Computed values

| compound | symmetry | theory | result |
|---|---|---|---|
| Sc3MgHf2 | P4/mmm | r²SCAN | elastic constant C$_{11}$ 124 GPa; elastic constant C$_{12}$ 24.3 GPa; elastic constant C$_{13}$ 48.7 GPa; elastic constant C$_{33}$ 88.6 GPa; elastic constant C$_{44}$ 53.6 GPa; elastic constant C$_{66}$ 20.9 GPa |
| Zr$_{6}$PdGa | Pm$\bar{3}$, no. 200 | r²SCAN | elastic constant C$_{11}$ 186 GPa; elastic constant C$_{12}$ 69.3 GPa; elastic constant C$_{44}$ 32.4 GPa |
| CsAg2BiS3 | P21/c | r2SCAN+rVV10 | elastic constant C$_{44}$ 18.0 GPa; elastic constant C$_{55}$ 12.3 GPa; elastic constant C$_{66}$ 2.1 GPa; elastic constant C$_{15}$ 4.6 GPa; elastic constant C$_{25}$ 1.5 GPa; elastic constant C$_{35}$ -6.0 GPa |
| ZrTiB$_{4}$ | P6/mmm, no. 191 | r²SCAN | elastic constant C$_{11}$ 622 GPa; elastic constant C$_{12}$ 52.3 GPa; elastic constant C$_{13}$ 115 GPa; elastic constant C$_{33}$ 451 GPa; elastic constant C$_{44}$ 259 GPa |
| PtSbSe | Pmn2$_{1}$, no. 31 | r²SCAN | elastic constant C$_{44}$ 37.5 GPa; elastic constant C$_{55}$ 29.1 GPa; elastic constant C$_{66}$ 21.2 GPa |
| NbPdAuZn | P4mm, no. 99 | r²SCAN | elastic constant C$_{11}$ 255 GPa; elastic constant C$_{12}$ 113 GPa; elastic constant C$_{13}$ 148 GPa; elastic constant C$_{33}$ 209 GPa; elastic constant C$_{44}$ 88.7 GPa; elastic constant C$_{66}$ 45.4 GPa |
| Sr$_{2}$Ni$_{2}$GeN | Immm, no. 71 | r²SCAN | elastic constant C$_{44}$ 22.0 GPa; elastic constant C$_{55}$ 23.9 GPa; elastic constant C$_{66}$ 57.7 GPa |
| cubic Ni5AuTe8 | #216 | r²SCAN | elastic constant C$_{11}$ 108 GPa; elastic constant C$_{12}$ 64.9 GPa; elastic constant C$_{44}$ 28.2 GPa |